Q: What does r2SCAN+rVV10 give for CF2 on Co(0001)-(1×1)-H with H in fcc hollow sites (coverage 1.19 × 10¹⁴ cm⁻², molecular state) (remark: at best metastable, as a reacted form is lower in r2SCAN+rVV10)?
A: The min. d(C–Co), adsorbate C to surface Co is 1.92 angstrom and the largest Δd(C-F) on adsorption is 0.058 angstrom.